We ran GW (G₀W₀@PBE) on wurtzite AlN in P63mc (at 6 GPa) and found that its calculated bandgap energy is 5.93 eV. Experimentally, AlN (wurtzite, P63mc) at ambient pressure has a band gap of 6.2 eV (300 K, direct).